First-principles data

Task: estimate the r²SCAN result for an interstitial O atom (O_{i}) in NZr in Fm-3m (energetically preferred site, O with 4 Zr and 4 N neighbors).
Answer: closest O-Zr contact 2.03 Å, closest O-N contact 2.28 Å and shortest distance from O to any N site of the undistorted host lattice 1.99 Å